First-principles data

compound	case	theory	remark	ε(+/2+) − Ev [eV]	Ec − ε(+/2+) [eV]
diamond cubic silicon	Te_Si–S_Si pair, net magnetization 0 μB (q = +2), 1 μB (q = +1)	DFT (r2SCAN)	depends on the cell's size; this method missed its lab check	0.46	0.31